First-principles data

LaYBC2 in I4mm, No. 107; WC (remark: doubtful: it includes the strain energy of another functional's geometry); formation enthalpy -0.37 eV/atom
CaPdGa2Ge in I4mm, No. 107, (100) slab, 8.2 Å film; MACE-MPA-0 (machine-learned potential); surface energy σ 0.77 J/m²
Fe3Ir in Fm-3m, No. 225, neutral iron monovacancy (V_{Fe}) (next to 8 Fe), 32-atom cell, Ir-rich; SevenNet-l3i5 (machine-learned potential); E_f 1.97 eV
Ba2TiMnSe6, (10-10) film, about 12 Å thick, with S for the outermost Se; GGA-PBEsol; average nearest-neighbour interatomic distance 2.568 angstrom; distance between the outermost atomic planes 9.800 angstrom; substituent–host NN distance in the slab 2.308 angstrom
ZnIn5Ga4 in C2/m; r2SCAN+D3(BJ)-ATM; calculated E_g 0.00 eV
Ca2SnTe3 in P-3m1, (10-10) surface, 11.6 Å film; HSE; IP 3.97 eV
MnCoCdSi in P4mm, No. 99, (110) slab, 3.9 Å film; r2SCAN+rVV10 (remark: doubtful: it includes the strain energy of another functional's geometry); surface energy σ 1.61 J/m²
NiGaAlO4 in Imma, No. 74; evGW0@r2SCAN (remark: not the ground state); calculated maximum bandgap in the neighbourhood of the Fermi energy 4.163 eV; calculated HOMO-LUMO energy gap ΔE_HL 4.163 eV
Sr2Au2PAs in P-6m2, No. 187, neutral gold monovacancy (V_{Au}) (next to 3 As), 24-atom cell; r2SCANh (remark: doubtful); total magnetic moment per cell 0.242 Bohr magnetons; largest on-site spin moment 0.011 Bohr magnetons
Sn2Ge4SeTe5 in P1, No. 1, neutral tin monovacancy (V_{Sn}) (next to 1 Se and 5 Te), 24-atom cell; r²SCAN; calculated maximum bandgap in the neighbourhood of the Fermi energy 0.366 eV; calculated HOMO-LUMO energy gap ΔE_HL 0.000 eV
Sn2Si9C in P3m1, No. 156, cobalt-on-silicon substitution (Co_{Si}) (site 6 of 9), 1 in 27; r²SCAN; substitution energy E_sub 1.66 eV
Nb2AlC MAX phase in P63/mmc; WC; D(E) averaged from about 0.4 eV below to about 0.4 eV above E_F 0.379 states/eV per atom
CaCoSb2 in P4/nmm, No. 129; GGA-PBEsol; calculated E_g 0.00 eV
K2ScSbTe4 in P2/m; HSE; V/N 34.1 Å³/atom
Nb2WMo in P4/mmm, (110) surface, 4.5 Å film; r2SCAN+rVV10 (remark: doubtful); D(E) averaged from about 0.2 eV below to about 0.2 eV above E_F 1.448 states/eV per atom
ScRhAs in P-62m, No. 189; MACE-MPA-0 (machine-learned potential); elastic stiffness constant C44 69.62 GPa; Poisson's ratio (Hill) 0.320; polycrystalline P-wave velocity 5.595 km s⁻¹; v_t (polycrystal) 2.882 km s⁻¹; elastic Debye temperature θ_D 376.4 K
In3GaAs4 in P-4m2, No. 115, neutral arsenic self-interstitial (As_{i}), 32-atom cell; GGA-PBEsol (remark: doubtful: the moment doesn't fit the electron count, so bands are partly filled on this k-mesh); calculated HOMO-LUMO energy gap ΔE_HL 0.000 eV
MoN in P63/mmc; DFT-LDA; D(E) averaged from about 0.4 eV below to about 0.4 eV above E_F 0.396 states/eV per atom
ZrTi2MoN2 in P2/m, No. 10, neutral hydrogen interstitial (H_{i}), 24-atom cell; GGA-PBEsol; D(E) averaged from about 0.4 eV below to about 0.4 eV above E_F 0.466 states/eV per atom
Pt3B2 in R-3c, No. 167; GGA-PBEsol; V/N 12.1 Å³/atom
CaMgTi2O6 in Pmn21; BEEF-vdW (remark: doubtful: the cell and its end members may not have kept one structure); excess enthalpy over a mechanical mixture of Pnma CaTiO3 and Pnma MgTiO3 19.98 meV per atom
InAlSe2 in Cc, No. 9, (010) slab, 13.0 Å film; HISS; calculated E_g 1.87 eV
Ti3Cu in P4/mmm, No. 123, neutral titanium monovacancy (V_{Ti}) (next to 4 Cu and 8 Ti), 32-atom cell, Cu-rich; r²SCAN; E_f 2.34 eV
CsTiTeSe in Cc, No. 9; r2SCAN+SOC (remark: doubtful); harmonic mean of the directional hole effective masses 4.094 m₀